First-principles data

Task: estimate the optB88-vdW//rev-vdW-DF2 result for CH3C(CH2)C(CH3)CH3 on Ru(0001) (remark: the same calculation in rev-vdW-DF2 missed its lab check).
Answer: formation energy (against CH4(g) and H2(g)) 3.34 eV

Task: estimate the DD-PBE0 result for interstitial H in amorphous InGaZnO4 (cooled at 270 K/ps) (mean over sites, Fermi level at the conduction band minimum, against ½H2) (remark: a learned potential made the glass; not checked against measurements).
Answer: formation energy (charge +1) -0.29 eV and formation energy (charge -1, counting only the hydride at -1) 0.47 eV

Task: estimate the RPBE//rev-vdW-DF2 result for NH2NH adsorbed on Mo(110) with an Br precoverage of 3.6 nm⁻² (slab area 1.12 × 10⁻¹⁴ cm² per cell) (remark: the same calculation in rev-vdW-DF2 missed its lab check on clean surfaces).
Answer: formation energy (against NH3(g) and H2(g)) 0.83 eV and change in adsorption energy from the clean surface (positive if weaker) 0.27 eV

Task: estimate the optB88-vdW//rev-vdW-DF2 result for COOH(ads) on CO-precovered Rh(111) with a CO areal density of 9.9 × 10^14 cm⁻² (slab area 1.01 × 10⁻¹⁴ cm² per cell) (remark: the same calculation in rev-vdW-DF2 missed its lab check on clean surfaces).
Answer: formation energy (against H2O(g), CH4(g) and H2(g)) 1.69 eV and change in adsorption energy from the clean surface (positive if weaker) 0.60 eV